r2SCAN+D4 predicts that Cd₂SrO₃ in #71 has a CBM effective mass of 0.24 m₀.